Simulation summary

Task: estimate the GAM result for the francium silver copper telluride FrAg2CuTe2 (space group C2/m) (remark: doubtful: it relaxed to a cell whose proportions differ from the given one's by over 8%).
Answer: average volume per atom 42.0 Å^3/atom

Task: estimate the hybrid DFT (HSE06) result for cupric sulfide (space group R3m).
Answer: electronic density of states near the Fermi level (within about 0.2 eV) 0.586 states/eV per atom

Task: estimate the DFT (r2SCAN) result for the cobalt nickel arsenide CoNiAs (space group Pnma).
Answer: electronic density of states near the Fermi level (within about 0.4 eV) 0.593 states/eV per atom and ΔE (vs. P-62m phase) -59.81 meV/atom

Task: estimate the SevenNet-0 (machine-learned potential) result for AgSb2Br12 (space group P-1) (remark: doubtful: it includes the strain energy of another functional's geometry).
Answer: formation energy per atom -0.46 eV/atom